Simulation summary

We ran DD-PBE0 on HSE06 geometries on an indium antisite on the phosphorus site in zinc-blende indium phosphide (space group F-43m) (charge -1, spin 1/2, about Cs symmetry, nucleus: P with 4 In at 2.54 to 2.61 Å, 4.14 Å from the atom with the most spin, mean of 2 alike) (remark: the isotropic part lacks core polarization) and found that its ³¹P isotropic hyperfine interaction a_iso is 67.0 MHz and its anisotropic part of the ³¹P hyperfine tensor, (A∥ − a_iso)/2 is 14.7 MHz. When a vacancy of Si in ZrSiO4 (space group I41/amd) (net spin 0 μB at charge -2 and 1 μB at charge -3, in a metastable form at charge -2) is calculated with HISS (remark: one charge is never the lowest (negative U); a lower electronic state was found; one vibration describes it poorly; the carrier moves to other atoms on the way, and a lower barrier may exist; such barriers missed their lab check, and real ones can be far lower), the classical thermal barrier for electron capture from the 1D configuration-coordinate model, starting charge state -2 is 0.03 eV and the nonradiative electron capture barrier in the Marcus approximation, charge state -2 before capture is 0.03 eV. When Al on C's site next to O on C's site in C (space group Fd-3m) (charge 0, spin 1/2, about Cs symmetry, nucleus: C with 3 C at 1.48 to 1.50 Å, with the most spin) is calculated with DFT-HSE06, the A_iso(¹³C) is 146 MHz, the axial component b of the carbon-13 hyperfine tensor (A∥ = a + 2b) is 77.9 MHz, the net spin within the atom's Voronoi cell is 0.667 electrons, the PAW-sphere s spin population of the atom is 0.035 electrons and the atomic p spin population ρp (PAW sphere) is 0.425 electrons. When an O atom (bonded to 3 In; 2.62 Å from the defect) at an O vacancy (charge 0; the missing O was bonded to 2 In and 2 Ga; nearest metals Ga at 1.7 Å, In at 2.3 Å, Ga at 2.4 Å, In at 2.5 Å and Ga at 3.5 Å) in a-InGaO (In:Ga = 3:1) is calculated with HSE06 on r2SCAN geometries (remark: such values missed their lab check; a learned potential made the glass; the structure isn't a minimum in HSE06; it may ionize in a larger cell), the nuclear quadrupole coupling constant C_Q of ¹⁷O is 4.80 MHz. We ran DD-PBE0 on HSE06 geometries on C on O's site next to N on O's site in monoclinic ZrO2 (space group P21/c) (charge +2, spin 1/2, on the O site with 3 Zr at a mean 2.09 Å and the O site with 3 Zr at a mean 2.09 Å, about C1 symmetry, nucleus: Zr with 6 O at 2.04 to 2.29 Å and 1 C at 2.41 Å, 2.41 Å from the atom with the most spin) (remark: hardly checked against measurements for such a metal; the orbital term is left out, and may be large; the isotropic part lacks core polarization) and found that its ⁹¹Zr dipolar hyperfine term T (A∥ = a_iso + 2T) is -5.08 MHz. We ran DFT-r2SCAN on Bi on Y's site in cubic Y2O3 (space group Ia-3) (on the Y site with 6 O neighbours at a mean 2.28 Å, net spin 1 μB at charge -3 and 0 μB at charge -4) (remark: one charge is never the lowest (negative U); it has rearranged away from the named sites; the same atoms are lower as another defect; the host also self-traps holes; such values missed their lab check) and found that its emission FWHM at 0 K for hole capture in charge state -4 is 0.44 eV. When the 4H-SiC(000-1) surface with every top C atom bearing one H, once 1.0 O/nm² have been adsorbed (0.98 nm² surface cell) is calculated with r2SCAN+rVV10 (remark: a rebuilt layer, which a real surface needn't reach; on the hexagonally stacked one of this polytype's two terraces), the ⟨q_Bader⟩, added O, CN_Si = 3 is -1.71 e and the mean O-Si bond distance for added O coordinated to 3 Si is 1.850 angstrom. We ran ωB97M-V/SMD//B3LYP-D4 with 12 explicit outer waters on the aqueous equilibrium [Ce(H2O)9]⁴⁺ + C6H5O7³⁻ ⇌ [Ce(C6H5O7)(H2O)5]⁺ + 4 H2O (ligand, in any protonation state: citrate) (remark: this method missed its lab check; the method's mean absolute error on like measurements is 2.5 log units) and found that its log10 of the complex formation constant at 25 °C is 21.2 and its ΔG°_rxn(25 °C) is -121.2 kJ/mol. When a Sb atom (in C6H18ClGaSbSi2; bonded to Ga and 2 Si) of the adsorbed product of the step O-GaCl2* + Sb(SiMe3)3 → O-GaCl(Sb(SiMe3)2)* + SiMe3Cl (earlier: GaCl3 monomer binds at O-H and loses Cl as HCl) on α-cristobalite SiO2(101) slab with single (Q3) silanols at a coverage of 4.9 nm⁻² (coverage 0.61 × 10¹⁴ cm⁻²) is calculated with PBEsol ΔSCF on r2SCAN+rVV10 geometries (remark: not checked against measurements; the product may have lower forms; less sure, as electrons probably drifted into a level that the hole pulls down), the core-level Sb 3d5/2 binding-energy shift (relative to Sb bonded to 3 Si in gaseous Sb(SiMe3)3) is 0.39 eV. When a SnS-type PbGeSSe monolayer with Ge and S on top and Pb and Se on the bottom (relaxed from a polar initial structure) is calculated with DFT-r2SCAN (remark: not checked against measurements), the VBM energy with the top-side vacuum level set to zero is -5.604 eV and the energy of the conduction band bottom with the top-side vacuum level set to zero is -4.195 eV. We ran PBEsol ΔSCF on r2SCAN+rVV10 geometries on a C atom (in C7H9; bonded to 3 C) of the adsorbed product of the step Ru(EtCp)2 → Ru(EtCp)* + EtCp* on Ir(111) slab with a p(2×2) array of O adatoms in threefold fcc positions (¼ monolayer) (coverage 0.98 × 10¹⁴ cm⁻²) (remark: its lab check passed, but had no case like this; the product may have lower forms) and found that its C 1s core-level binding energy (CLBE, Fermi-level reference, aligned to one measured peak) is 283.68 eV. We ran DFT-r2SCAN on Re_i migration in titanium nitride (TiN) (space group Fm-3m) and found that its rhenium Bader net charge in the minimum-energy state is 0.48 e, its local magnetic moment on Re in the most stable configuration is 0 Bohr magnetons, its relaxation volume in the lowest-energy state is 25.9 Å^3, its closest Re-N contact in the lowest-energy structure is 1.94 angstrom and its closest Re-Ti contact in the lowest-energy structure is 2.14 angstrom. We ran r2SCAN ΔSCF on r2SCAN+rVV10 geometries on a Hf atom (bonded to 4 F, and to 2 Co of the surface) of intact adsorbed HfF4 on clean Co(0001) surface (coverage 1.19 × 10¹⁴ cm⁻²) (remark: not checked against measurements; less sure for a transition metal in a compound) and found that its EB(Hf 4f7/2) + Φ(adsorbate-free surface) − EB(Hf 4f7/2 of Hf bonded to 4 F in gas-phase HfF4) is -3.82 eV, its hafnium 4f7/2 chemical shift (initial-state part, relative to hafnium bonded to 4 F in HfF4 vapour, after adding the work function of the surface without adsorbates) is -0.47 eV and its final-state (FS) term of the Hf 4f7/2 CLS (ref. Hf bound to 4 F in HfF4 gas, adsorbate-free surface WF added) is -3.35 eV. We ran PBEsol on r2SCAN+rVV10 geometries on perovskite-type GdScO3 ((111)-oriented film under 0% biaxial strain, space group P21/c, pseudocubic setting with a ≤ b ≤ c) (remark: not checked against measurements; functionals give different space groups) and found that its average Born effective charge of O along the a axis is -2.49 e, its mean Born effective charge Z*bb of O is -2.71 e and its mean oxygen Born dynamical charge along c is -2.71 e. When α-Ga2O3 (R-3c) with 1.04 % of the O atoms substituted by F, i.e. 6.5×10²⁰ F per cm³ (neutral dopants in a periodic supercell, undoped r2SCAN lattice parameters, without SOC) is calculated with DFT-r2SCAN (remark: the same calculation in HSE06 missed its lab check), the rigid-band electron optical effective mass of the undoped host at equal carrier density is 0.374 m_0 and the unscreened intraband plasma energy ħω_p of the dopant-free host with the Fermi level rigidly shifted to the same electron density is 1.55 eV. When a Ga atom (bonded to 4 O; 2.92 Å from the defect) at an O vacancy (charge +2; the missing O was bonded to 1 In, 1 Ga and 1 Zn; nearest metals Ga at 2.4 Å, Zn at 2.6 Å, In at 2.6 Å, Ga at 2.8 Å and Ga at 2.9 Å) in amorphous In-Ga-Zn oxide (In:Ga:Zn = 1:4:1) is calculated with HSE06 on r2SCAN geometries (remark: such values missed their lab check; a learned potential made the glass), the C_Q(⁷¹Ga) is -26.0 MHz. When the reaction Zr(C2H5)I3* + H* → ZrI3* + C2H6* on Al-terminated D023-ZrAl3(110) is calculated with optB88-vdW//rev-vdW-DF2 (remark: the same calculation in rev-vdW-DF2 missed its lab check), the activation barrier from reactants adsorbed at infinite separation is 0.76 eV. We ran r2SCAN+rVV10 on a metal-ferroelectric-metal stack of (111)-oriented Pca2_1 Hf0.5Zr0.5O2 and Pt(111) electrodes at zero bias (6 cation planes thick, ordered alloy, fcc Pt strained to fit the film, abrupt single-domain model, polarization counted from cubic fluorite, with 1 O removed for each outermost cation at its top interface, polarized toward the top interface, planes counted from the interface that the polarization points away from) (remark: not checked against measurements; an electrode reconstructed; the film became polar in the plane at an interface) and found that its average cation Bader charge in cation layer 1 is 2.62 e, its average cation Bader charge in cation layer 2 is 2.67 e, its average cation Bader charge in cation layer 3 is 2.67 e, its average cation Bader charge in cation layer 4 is 2.67 e, its average cation Bader charge in cation layer 5 is 2.67 e and its average cation Bader charge in cation layer 6 is 2.24 e. When an In atom (bonded to 6 O; 2.98 Å from the defect) at interstitial H (charge -1; as a hydroxyl; nearest metals Zn at 2.3 Å, Zn at 2.5 Å, In at 2.6 Å, In at 2.6 Å and In at 2.8 Å) in a-InZnO (In:Zn = 1:2) is calculated with DFT-r2SCAN (remark: not checked against measurements; a learned potential made the glass; it may ionize in a larger cell; metals trap two of the electrons, and in HSE06 such forms are almost never as stable as charge +1; includes a lasting rearrangement of the glass; without the cell's charged background, about 0.2 eV higher per unit of positive charge; with the core hole its sign may differ), the initial-state indium 1s core-electron binding energy minus its mean value in the film without defects is -0.17 eV and the initial-state indium 1s core-electron binding energy minus that of the same atom without the defect is 0.21 eV. When the Si2Cl6* → 2 SiCl3* reaction on silicon-terminated TaSi2(10-12) carrying a 6.5 nm⁻² CH3 precoverage (surface cell area 1.53 nm²) is calculated with optB88-vdW//rev-vdW-DF2 (remark: the same calculation in rev-vdW-DF2 missed its lab check on clean surfaces' barriers; the surface itself rearranges; the barrier may be too low, as DFT didn't follow the whole path), the barrier height from the adsorbed reactant to the transition state is 1.88 eV and the ETS relative to the gas-phase reactant is 1.19 eV. When F on N's site next to Ge on Ga's site in wurtzite GaN (space group P63mc) (net spin 1 μB at charge +2 and 0 μB at charge +1) is calculated with r2SCAN + one-dimensional multiphonon theory with HSE06 coupling (remark: one charge is never the lowest (negative U); the pair isn't bound at some charges; such values missed their lab check badly, and real capture can be far faster), the direct NMP electron capture cross section, 300 K, charge state +2 is 1.2e-13 cm² and the σp(T = 300 K) for direct multiphonon capture of a hole at a defect of charge +1 is 5e-17 cm². When a free-standing 0.68 nm thick (11-20) film of Ru (space group P63/mmc) (5 atomic layers, with 5 H atoms/nm² adsorbed in an ordered layer on the top face) is calculated with DFT-r2SCAN (remark: magnetic here, unlike the bulk, perhaps spuriously; functionals differ widely on its moments), the maximum magnetic moment per atomic site is 1.08 Bohr magnetons, the lowest signed atom-resolved magnetic moment (positive along the largest moment) is -1.00 Bohr magnetons and the Σμ_i over all atoms in the 11-atom cell is 0.12 Bohr magnetons. We ran RPBE//r2SCAN+rVV10 on the reaction O(surface) + 2 HF(g) → 2 F(surface) + H2O(g) on initially bare bixbyite In2O3(111) surface after replacement of 6.8 O/nm² with F (2 F per O replaced) (1.78 nm² surface cell) (remark: not checked against measurements; a rebuilt layer, which a real surface needn't reach) and found that its coverage-averaged reaction energy, 5.1 nm⁻² → this coverage is -0.74 eV. When interstitial H in amorphous In-Ga-Mg-O with an In:Ga:Mg atomic ratio of 1:1:1 (site mean) is calculated with HSE06 (relaxed in HSE06) (remark: a learned potential made the glass; not checked against measurements; the RPA puts such levels lower in energy), the conduction band minimum minus the (+1/-1) transition level (hydride centers only at charge -1) is -0.50 eV.